{"formula": "amorphous InGaZnO4 of low density (5.53 g/cm³)", "case": "Ga atom (with a share of the trapped electrons; neighbours O at 1.86, 1.86 and 1.93 Å; nearest metal In at 2.65 Å; 1.8 Å from the defect) at an O vacancy (charge 0; the missing O was bonded to 2 In and 1 Ga; nearest metals Ga at 1.8 Å, In at 1.8 Å, In at 2.7 Å, Ga at 2.9 Å and Zn at 3.3 Å)", "xc": "r2SCAN", "remark": "not checked against measurements; a learned potential made the glass; with the core hole its sign may differ", "ΔE_B(Ga 1s, initial state) with respect to the pristine-film Ga average [eV]": -0.14, "initial-state gallium 1s core-electron binding energy minus that of the same atom without the defect [eV]": 0.16}